Calculated properties

r2SCAN gives ThFe2Si2 [I4/mmm] a magnetic moment of 0.0 μ_B/atom. PBEsol gives MgAs<sub>2</sub>O<sub>6</sub> [P-31m] a magnetic moment of 0.0 μ_B/atom. r2SCAN predicts that Na2BiF5 [Cm] has a magnetic moment of 0.0 μ_B/atom. r2SCAN+rVV10 gives Ba<sub>3</sub>BiBO<sub>3</sub> [P-42<sub>1</sub>m] a magnetic moment of 0.0 μ_B/atom. r2SCAN predicts that ZrGeSb [P4/nmm] has a magnetic moment of 0.0 μ_B/atom. PBE gives LaThIr<sub>2</sub> [Pmmn] a magnetic moment of 0.0 μ_B/atom. r2SCAN predicts that β-oxovanadium(V) phosphate has a magnetic moment of 0.0 μ_B/atom. r2SCAN predicts that Gd<sub>2</sub>CH<sub>2</sub> [P-3m1] has a magnetic moment of 2.8 μ_B/atom. r2SCAN predicts that ThPoO<sub>4</sub> [P4/mmm] has a magnetic moment of 0.0 μ_B/atom. r2SCAN predicts that Y2Mg2Nb3B12 [R3m] has a magnetic moment of 0.0 μ_B/atom. r2SCAN+rVV10 gives Rb<sub>3</sub>Cu<sub>3</sub>Sb<sub>2</sub> [R-3m] a magnetic moment of 0.0 μ_B/atom. r2SCAN+rVV10 predicts that LaSbSe [P4/nmm] has a magnetic moment of 0.0 μ_B/atom. r2SCAN gives SrThAl<sub>4</sub> [P6/mmm] a magnetic moment of 0.0 μ_B/atom. r2SCAN predicts that Eu<sub>2</sub>ThO<sub>4</sub>Se [P4/mmm] (remark: the magnetic order is undecided) has a magnetic moment of 1.5 μ_B/atom. r2SCAN+rVV10 predicts that PdHf<sub>2</sub>S<sub>6</sub> [P-3m1] has a magnetic moment of 0.0 μ_B/atom. r2SCAN predicts that Li<sub>3</sub>GdSb<sub>2</sub> [P-3m1] has a magnetic moment of 0.0 μ_B/atom.